Simulation summary

Q: What does r2SCAN meta-GGA give for a N-for-O substitution (N_O) in YAG (yttrium aluminium garnet) (Ia-3d)?
A: The Bader charge on N for defect charge state q = +5 is 0.50 e, the Bader charge on N for defect charge state q = +4 is 0.18 e, the Bader charge on N for defect charge state q = +1 is -1.08 e, the Bader charge on N for defect charge state q = 0 is -1.63 e and the Bader charge on N for defect charge state q = -1 is -2.20 e.

Task: estimate the r2SCAN+rVV10 result for interstitial N in 3R-MoS2 (R3m).
Answer: Bader charge on N for defect charge state q = +1 -1.43 e, Bader charge on N for defect charge state q = 0 -1.40 e and Bader charge on N for defect charge state q = -1 -1.36 e

Q: What does DFT (PBEsol) give for interstitial N in a Ti3AlC(001)/a-HfO2/Ti3AlC(001) stack (interface 1, outermost electrode plane, sheet density 7.2×10¹³ cm⁻²) (remark: one site in one model)?
A: The nitrogen Bader charge is -2.06 e.

Task: estimate the r2SCAN meta-GGA result for a N-for-P substitution (N_P) in zinc-blende gallium monophosphide.
Answer: Bader charge on N for defect charge state q = 0 -1.50 e